{"formula": "LiYAuAl", "sg": "#216", "xc": "vdW-DF", "enthalpy of formation [eV/atom]": -0.6}
{"formula": "Rb2Ba2AsSb", "sg": "#99", "xc": "PET-MAD-S 1.6 (machine-learned potential)", "enthalpy of formation [eV/atom]": -0.9}
{"formula": "LaGaO2S", "sg": "#99", "xc": "rVV10", "G_H [GPa]": 43.28, "polycrystalline Young's modulus (Hill) [GPa]": 112.3, "elastic constant C11 [GPa]": 157.6, "elastic constant C12 [GPa]": 91.08, "elastic constant C13 [GPa]": 54.95}
{"formula": "In5GaP5As", "sg": "P3m1", "case": "-1% biaxial strain in the (11-20) plane", "xc": "DFT-PBEsol", "volume per atom [Å³/atom]": 25}
{"formula": "BeZnI3Br", "sg": "#1", "xc": "HSE06+D3(BJ)", "calculated VBM–CBM gap [eV]": 4.3}
{"formula": "Rb2SrCd2S4", "sg": "#12", "xc": "DSH", "calculated VBM–CBM gap [eV]": 3.7}
{"formula": "ZnBiI", "sg": "Cmcm", "case": "-0.8% uniaxial strain along [001]", "xc": "HSE06+D3(BJ)", "calculated VBM–CBM gap [eV]": 0.6}
{"formula": "Mg3Sc4Al", "sg": "P4/mmm", "xc": "rSCAN", "enthalpy of formation [eV/atom]": -0.2}
{"formula": "Rb2PdF2Br2", "sg": "Pmm2", "xc": "optB88-vdW", "CBM effective mass [mₑ]": 1.07}
{"formula": "Ga4AlN4As", "sg": "I-4m2", "xc": "DFT-PBEsol", "volume per atom [Å³/atom]": 13}
{"formula": "In2BiSbS6", "sg": "Pmn21", "case": "-0.75% biaxial strain in the (100) plane", "xc": "DFT-r2SCAN", "remark": "without LO-TO splitting", "highest optical phonon frequency at Γ [cm^-1]": 322}
{"formula": "Zn3Al", "sg": "#65", "xc": "AM05", "Debye characteristic temperature from elastic data [K]": 359.1}
{"formula": "BaMgTl2Cl6", "sg": "R-3", "xc": "GAM", "remark": "without LO-TO splitting", "highest optical phonon frequency at Γ [cm^-1]": 240}
{"formula": "HfTa2Nb2", "sg": "#12", "xc": "DFT-HSE06", "remark": "without LO-TO splitting", "highest optical phonon frequency at Γ [cm^-1]": 168}
{"formula": "CdRhPdZn", "sg": "F-43m", "xc": "SCAN+rVV10", "volume per atom [Å³/atom]": 15}
{"formula": "Si3C", "sg": "#160", "case": "at 10 gigapascals", "xc": "DFT-HSE06", "calculated VBM–CBM gap [eV]": 0.0}